Computed values

We ran DFT-r2SCAN on interstitial B diffusion in Ti2N (P4_2/mnm) (at the highest saddle for diffusion in three dimensions, B next to 6 Ti, host N displaced off the lattice sites) and found that its minimum B-Ti distance is 2.02 Å, its separation between B and the nearest non-vacant Ti site of the ideal lattice is 1.70 Å and its d(B–nearest vacant N site) is 2.3 Å.